| Crystal | Symmetry | Theory | Result |
|---|---|---|---|
| ScMgRuPt | F-43m | r2SCAN meta-GGA | reflectance at a wavelength of 450 nm 44 %; reflectance at a wavelength of 550 nm 47 %; reflectance at a wavelength of 633 nm 53 %; reflectance at a wavelength of 650 nm 56 % |
| trigonal magnesium orthosilicate | P-3m1 | r2SCAN meta-GGA | conduction-band effective mass 0.43 m_0 |